Formula; Symmetry; Case; Method; Remark; Result; expt.
RbGaS2; No. 15; -; PET-OMat-S (machine-learned potential); -; volume 30.5 Å³ per atom; -
CaBe2Ge2; No. 129; (100) face, film 4.0 angstroms in thickness; PBEsol+D3; -; work function 3.83 eV; -
Sr2HfSnO6; No. 87; (100) face, film 11.5 angstroms in thickness; HSE06; -; electron affinity 2.86 eV; -
cubic HgTe; No. 216; (110) face, film 4.6 angstroms in thickness; PBE; -; electron affinity 3.49 eV; HgTe (F-43m): electron affinity = 5.5 eV
Nb2O5; Pbam; -; PBEsol; -; computed band gap 2.45 eV; Nb2O5 (phase not stated): band gap = 3.4 eV (approximate)
MoAl5; No. 167; neutral Mo vacancy (V_Mo), periodic cell with 48 atoms; LDA; -; density of states within about 0.4 eV of the Fermi level 0.283 states/eV per atom; -
ordered Zr0.5Ti0.5Si; No. 26; (010) face, film 5.1 angstroms in thickness; PBEsol; -; "mean distance to the nearest neighbour 2.509 Å; distance between the film's outermost nuclei 4.215 Å; shortest distance between two atoms 2.392 Å"; -
zincblende CdTe; No. 216; neutral Cd vacancy (V_Cd), periodic cell with 32 atoms; LDA; doubtful: the moment doesn't fit the electron count, so bands are partly filled on this k-mesh; "net spin moment of the cell 0.508 μB; largest spin moment on one atom 0.028 μB"; -
MnZrO3; R3c; -; rigid-ion Morse (force field); not the ground state; volume 12.4 Å³ per atom; -
NbVO5; Cm; (010) surface, 5.6 Å film; PBEsol; -; ionization energy 6.58 eV; -
TaS2; -; neutral S vacancy (V_S) in a sheet, supercell of 36 atoms at an in-plane biaxial strain of +4%; PBEsol; -; work function 5.77 eV; -
Mo3CrN4; No. 164; (10-10) face, film 9.8 angstroms in thickness; LDA; doubtful; work function 5.30 eV; -
cubic TiC; -; -; PBE; -; "density of states within about 0.2 eV of the Fermi level 0.151 states/eV per atom; mean Fermi velocity 5.675 10⁵ m/s"; -
CdHgBe2S4; P3m1; (11-20) surface, 5.6 Å film; PET-MAD-S 1.6 (machine-learned potential); -; surface energy 0.23 J/m²; -
ordered W0.75Mo0.25S0.25Te1.75; No. 6; two-dimensional crystal, 1L nanosheet; PBE+D3(BJ); -; formation energy -0.12 eV per atom; -
defect chalcopyrite HgGa2S4; -; Si replacing Ga (Si_Ga) (site 1 of 2), +1% equibiaxial strain parallel to (001), Si doping level 25%; PBEsol; -; "lattice constant a 5.566 Å; lattice constant c 10.10 Å; mean distance from the doped site to its 4 nearest neighbours 2.145 Å; change in volume per atom -0.198 %"; -